DFT results

Zr2Cu2Si2AsP (space group P4mm) | r²SCAN | average QTAIM atomic volume of Zr: 13.6 Å3 | average QTAIM atomic volume of Cu: 11.7 Å3 | average QTAIM atomic volume of Si: 18.1 Å3 | average QTAIM atomic volume of As: 20.3 Å3 | average QTAIM atomic volume of P: 18.6 Å3
orthorhombic Ir₂Rh₂FeY₂B₄ (space group #69) | r²SCAN | DOS at EF with SOC: 0.17 per eV per atom | E_coh with spin-orbit coupling: 6.21 eV/atom
gamma-AlCsF₄ | r²SCAN | average Bader charge of Cs: 0.94 e | average Bader charge of Al: 2.64 e | average Bader charge of F: -0.90 e
cubic SrN₂O₆ (space group #205) | r²SCAN | electron effective mass mn* (density of states): 24 m_e | effective conduction band density of states (300 K): 3e+21 per cm³ | energy of the next conduction band above the lowest one: 0.00 eV | hole mass: 11 m_e | valence band DOS mass: 18 m_e | valence band effective density of states Nv at 300 K: 2e+21 per cm³